Calculated properties

We ran DFT-LDA on a neutral germanium self-interstitial in Si₅Ge₄Sn (Cm, monoclinic) (30-atom cell) and found that its computed gap between filled and empty levels is 0.000 eV.
When a sulfur-on-phosphorus substitution in In₄N₃P (Pm, monoclinic) (1 in 4) is calculated with r²SCAN+D3(BJ), the computed gap between filled and empty levels is 0.000 eV.
We ran CAM-B3LYP on a neutral carbon vacancy defect (next to 2 Si and 2 Ti) in TiSiC₂ (P4̄m2, tetragonal) (32-atom cell) and found that its computed gap between filled and empty levels is 0.000 eV and its largest spin moment on one atom is 0.000 μB.
We ran GAM on neutral antisite copper on the arsenic sublattice in popovite (Cu₅As₂O₁₀) (34-atom cell) (remark: doubtful: the moment doesn't fit the electron count, so bands are partly filled on this k-mesh) and found that its computed gap between filled and empty levels is 0.000 eV.
When a neutral hafnium vacancy defect (site 2 of 2) in Hf₂TiGeO₈ (P2, monoclinic) (36-atom cell) is calculated with GGA-PBEsol (remark: doubtful: two programs disagree under PBEsol), the computed gap between filled and empty levels is 0.366 eV.
We ran r²SCAN+SOC on a neutral Si vacancy (site 2 of 7) in Sn2Ge3Si7 (Cm) (36-atom cell) and found that its computed gap between filled and empty levels is 0.000 eV.
We ran HISS on Sb₄Te₃ (R3̄m, rhombohedral) and found that its computed gap between filled and empty levels is 0.065 eV.
When an iridium-on-silicon substitution in cubic perovskite strontium metasilicate (1 in 8) is calculated with DD-PBE0 (remark: doubtful: the run may have ended in a false, metastable or unconverged electronic or spin state), the computed gap between filled and empty levels is 2.223 eV.
We ran HSE on a lead-on-germanium substitution (site 1 of 5) in Sn₅Ge₅Si₂ (P3m1, trigonal) (1 in 15) and found that its computed gap between filled and empty levels is 0.152 eV.
When an arsenic-on-silicon substitution (site 13 of 13) in Ge₂Si₁₃C (Cm, monoclinic) (1 in 39) is calculated with GFN1-xTB (tight binding), the computed gap between filled and empty levels is 0.000 eV.
We ran HSE on a bismuth-on-tin substitution in Na₃Sn₂F₆Cl (R3̄c, rhombohedral) (1 in 4) and found that its computed gap between filled and empty levels is 0.000 eV.
We ran GGA-PBEsol on a scandium-on-zirconium substitution (next to 6 S) in Hf₃Zr₂S₆Se₄ (P3m1, trigonal) (1 in 6) and found that its computed gap between filled and empty levels is 0.000 eV.
When a tin-on-antimony substitution (site 2 of 2) in CsNaMg₂Sb₂ (P4mm, tetragonal) (1 in 8) is calculated with HSE, the computed gap between filled and empty levels is 0.000 eV and the largest spin moment on one atom is 0.269 μB.
We ran GGA-PBEsol on SrP₄ (P2₁/c, monoclinic) and found that its computed gap between filled and empty levels is 0.092 eV.
When a neutral Ag interstitial in Ag3VS3Se (R3m) (32-atom cell) is calculated with DD-RSH-CAM, the computed gap between filled and empty levels is 2.134 eV, the net spin moment of the cell is 1 μB and the largest spin moment on one atom is 1.087 μB.
When a neutral Ta vacancy (site 1 of 3) in Ta3NbO10 (P1) (28-atom cell) is calculated with optB86b-vdW, the computed gap between filled and empty levels is 1.128 eV.
We ran rev-vdW-DF2 on SnSi₇Ge₈ (P3m1, trigonal) and found that its computed gap between filled and empty levels is 0.122 eV.
When a neutral As-on-Ga antisite (next to 2 As and 2 P) in Ga3PAs2 (C2221) (24-atom cell) is calculated with HSE, the computed gap between filled and empty levels is 0.132 eV.
When Al substituting for Ge (site 9 of 13) in Ge13Si3 (R3m) (1 in 39) is calculated with HSE, the computed gap between filled and empty levels is 0.000 eV.
When a neutral arsenic vacancy defect in GaAl₃As₄ (I4̄2m, tetragonal) (32-atom cell) is calculated with r²SCAN0, the computed gap between filled and empty levels is 0.000 eV.
We ran HSE on FeSeO4 (Pmn21) (remark: not the ground state) and found that its computed gap between filled and empty levels is 2.538 eV and its largest spin moment on one atom is 3.712 μB.
We ran DD-RSH-CAM on a silver-on-copper substitution in elpasolite Rb₂NaCuF₆ (1 in 4) and found that its computed gap between filled and empty levels is 7.049 eV, its net spin moment of the cell is 4 μB and its largest spin moment on one atom is 1.510 μB.
We ran HSE on a neutral arsenic vacancy defect (site 5 of 8) in In₅Ga₃As₈ (Pm, monoclinic) (32-atom cell) and found that its computed gap between filled and empty levels is 0.000 eV.
When a phosphorus-on-silicon substitution in HfSiC₂ (P4̄m2, tetragonal) (1 in 8) is calculated with HSE, the computed gap between filled and empty levels is 0.000 eV.
We ran HSE on a phosphorus-on-sulfur substitution (site 2 of 3) in Cd₅S₃Te₂ (Cm, monoclinic) (1 in 9) and found that its computed gap between filled and empty levels is 0.000 eV.
When SnSi₂Ge₃ (Pmm2, orthorhombic) is calculated with r²SCAN, the computed gap between filled and empty levels is 0.116 eV.
When a potassium-on-calcium substitution in CaGe₂O₅ (Pbam, orthorhombic) (1 in 4) is calculated with r²SCAN, the computed gap between filled and empty levels is 0.845 eV.
We ran GGA-PBEsol on a gallium-on-indium substitution in silver indium telluride (AgInTe₂) (P4̄m2, tetragonal) (1 in 8) and found that its computed gap between filled and empty levels is 0.000 eV.
When In3GaP2Sb2 (P1) is calculated with r²SCAN+D3(BJ)-ATM+SOC, the computed gap between filled and empty levels is 0.000 eV.
We ran r²SCAN-L on CdSn₃Se₄ (R3̄m, rhombohedral) and found that its computed gap between filled and empty levels is 0.080 eV.
When a neutral tin vacancy defect (next to 4 Si) in Sn₂Ge₂Si₃ (P1, triclinic) (28-atom cell) is calculated with r²SCAN, the computed gap between filled and empty levels is 0.000 eV.
When a germanium-on-nitrogen substitution (site 3 of 4) in In₃N₂P (P1, triclinic) (1 in 8) is calculated with GGA-PBEsol, the computed gap between filled and empty levels is 0.000 eV.